Computed values

| formula | symmetry | case | method | remark | surface energy [J m⁻²] |
|---|---|---|---|---|---|
| Hf2Ni3CuAl2 intermetallic | #156 | (11-20) facet, thickness t = 8.2 Å | HSE12s | doubtful: it includes the strain energy of another functional's geometry | 2.15 |
| Ag2TlAsS4 | #23 | (010) facet, thickness t = 10.2 Å | hybrid DFT (HSE06) | doubtful | 0.14 |
| TiW3 intermetallic | #225 | (110) facet, thickness t = 11.1 Å | mBEEF | doubtful: it includes the strain energy of another functional's geometry | 2.97 |
| TlHfS2F | #11 | (010) facet, thickness t = 7.3 Å | DFT-PBEsol | - | 0.45 |
| SrCa2Au intermetallic | #62 | (010) facet, thickness t = 14.9 Å | TM | doubtful: it includes the strain energy of another functional's geometry | 0.58 |
| thortveitite-type Tm2Si2O7 | - | (110) facet, thickness t = 5.3 Å | DFT (r2SCAN) | not the ground state | 1.25 |
| BaIn3Bi2 intermetallic | #12 | (001) facet, thickness t = 7.9 Å | PET-OMat-S (machine-learned potential) | - | 0.23 |
| GeSiC | #119 | (100) facet, thickness t = 6.6 Å | hybrid DFT (HSE06) | doubtful: it includes the strain energy of another functional's geometry | 1.47 |
| V2Sn intermetallic | #139 | (101) facet, thickness t = 6.1 Å | DFT-PBEsol | - | 2.15 |
| Ag3PSe4 | #31 | (100) facet, thickness t = 15.7 Å | MACE-MPA-0 (machine-learned potential) | - | 0.22 |
| Pb4SnSeTe4 | I4mm | (110) surface, 6.4 Å film | DFT (r2SCAN) | - | 0.13 |
| Zr4RhGe | I422 | (100) surface, 13.1 Å film | r2SCAN+SOC | doubtful: it includes the strain energy of another functional's geometry | 2.06 |
| yttrium platinum silicide Y2PtSi | #38 | (010) facet, thickness t = 7.9 Å | r2SCAN+SOC | - | 1.42 |
| Cd4ZnS4Se | #160 | (11-20) facet, thickness t = 6.1 Å | DFT-PBEsol | - | 0.45 |
| HfTiCu | P4/nmm | (110) surface, 8.6 Å film | DFT (r2SCAN) | - | 2.09 |
| calcium lanthanum nitride Ca2LaN2 | #166 | (11-20) facet, thickness t = 7.4 Å | DFT-PBEsol | - | 0.80 |